α-cristobalite SiO2(101) with 4.9 single silanols per nm², O atom (in C2H4O; bonded to C, and to Si of the surface) of reacted MeCHO (turned into C2H5O2 (with OH from the slab, on Si)), coverage 0.61 per nm²
functional: PBEsol ΔSCF on r2SCAN+rVV10 geometries
remark: its lab check passed, but had no case like this; other products may be lower
oxygen 1s ionisation energy referred to the adsorbate-free surface's vacuum level after calibration against a single measured line: 537.91 eV
ΔBE(O 1s) vs. the substrate peak: -0.04 eV

orthorhombic Hf0.5Zr0.5O2 between TiN(111) electrodes with 5.6 more O per nm², O atom (bonded to 3 Ti at 2.08 to 2.16 Å, 1 Al at 2.11 Å and 1 Hf at 2.15 Å; bonded to the added Al; 1.2 Å outside the electrode's outer plane that the polarization points towards) at Al on N's site (in the electrode's outer plane that the polarization points towards) in a stack
functional: r2SCAN ΔSCF
remark: atoms' shifts narrowly missed their lab check; one small model of the interface; the oxide has a head-to-head domain wall; includes a wider rearrangement of the stack; atoms move off their sites; the oxide's binding energies are probably too high
O 1s core-electron binding energy (CEBE) from the Fermi level, with one-line calibration to experiment: 531.83 eV

hydroxylated α-Al₂O₃(0001) termination with 15.3 μ-OH/nm², surface O atom (bonded to H and 2 Al, and to Al of the adsorbate; donating 2 H bonds to O; 0.1 Å above the adsorbate-free surface's top heavy atom) beside intact adsorbed AlF3, coverage 0.73 per nm²
functional: HSE06 ΔSCF on r2SCAN+rVV10 geometries
remark: its lab check passed, but had no case like this
oxygen 1s ionisation energy referred to the adsorbate-free surface's vacuum level after calibration against a single measured line: 536.98 eV
ΔBE(O 1s) vs. the substrate peak: 2.83 eV

hydroxylated m-HfO₂(1̄11) with terminal and bridging OH coverages of 2.3 and 2.3 nm⁻², surface O atom (bonded to H and 2 Hf; 0.3 Å below the adsorbate-free surface's top heavy atom) beside the adsorbed product of the step O-H* + SiMe3(NMe2) → O-SiMe3* + HNMe2, coverage 0.76 per nm²
functional: PBEsol ΔSCF on r2SCAN+rVV10 geometries
remark: its lab check passed, but had no case like this; the product may have lower forms
oxygen 1s ionisation energy referred to the adsorbate-free surface's vacuum level after calibration against a single measured line: 536.32 eV
ΔBE(O 1s) vs. the substrate peak: 0.97 eV